Simulation summary

amorphous SiO$_2$ with 4.1×10¹⁴ OH/cm², MoO2Cl2 adsorbed on a full inhibitor layer of phenol (bound by phenol + OH* → C6H5O* + H2O; 4.1 per nm²), 10 Pa gas pressure, 1.45 nm² cell by transition-state theory on r2SCAN+rVV10 (remark: not checked against measurements; one patch of a glass that a learned potential made; the slab has a lower form; with estimated vibrations) -> log10 θ$_{mol}$,eq (fractional, non-reactive) at 400 °C -9.7
amorphous HfO$_2$ with 6.7×10¹⁴ OH/cm², reaction O-H* + HfCl4 → O-HfCl3* + HCl at a full inhibitor layer of methanethiol (bound by MeSH + OH* → CH3S* + H2O; 3.3 per nm²), less one molecule per cell,, 10 Pa gas pressure, 1.19 nm² cell by transition-state theory on ωB97M-V//r2SCAN+rVV10 (remark: not checked against measurements; from a constrained structure, not a true saddle; one patch of a glass that a learned potential made; with estimated vibrations) -> base-10 logarithm of the per-site net rate in s⁻¹ at 150 °C, assuming no competing reactions -0.5, base-10 logarithm of the per-site net rate in s⁻¹ at 250 °C, assuming no competing reactions 2.0, base-10 logarithm of the per-site net rate in s⁻¹ at 350 °C, assuming no competing reactions 3.5
H/O/TiN(111) with a full O layer on the next-layer N sites and an H:O ratio of 1:3, H sitting on O, reaction O-H* + Hf(MeCp)2Me2 → O-Hf(MeCp)2Me* + CH4 (Hf(MeCp)2Me2 = dimethylbis(methylcyclopentadienyl)hafnium), 10 Pa gas pressure, 1.62 nm² cell by transition-state theory on optB88-vdW//r2SCAN+rVV10 (remark: r2SCAN+rVV10 missed its lab check on sticking probabilities; a higher saddle may lie on the way) -> base-10 logarithm of the per-site net rate in s⁻¹ at 150 °C, assuming no competing reactions 3.7, base-10 logarithm of the per-site net rate in s⁻¹ at 250 °C, assuming no competing reactions 2.9, base-10 logarithm of the per-site net rate in s⁻¹ at 350 °C, assuming no competing reactions 2.2, base-10 logarithm of the per-site net rate in s⁻¹ at 450 °C, assuming no competing reactions 1.7
bare W(110), reaction Hf(NMe2)4 → C8H23HfN4* + H* (by C-H scission; Hf(NMe2)4 = tetrakis(dimethylamido)hafnium) at a full inhibitor layer of 1-octanethiol (bound by OctSH → C8H17S* + ½ H2; 6.1 per nm²), less one molecule per cell,, 1.48 nm² cell, gas at 10 Pa by transition-state theory on r2SCAN+rVV10 (remark: not checked against measurements; from a constrained structure, not a true saddle; the final products' energy is unknown; the inhibitors move aside, over an unknown barrier; with estimated vibrations) -> base-10 logarithm of the per-site net rate in s⁻¹ at 150 °C, assuming no competing reactions -58.5, base-10 logarithm of the per-site net rate in s⁻¹ at 250 °C, assuming no competing reactions -48.6, base-10 logarithm of the per-site net rate in s⁻¹ at 350 °C, assuming no competing reactions -41.9